B1WC run on TaP (I41md), -0.8% [110] uniaxial strain finished: V/N = 15.3 Å^3/atom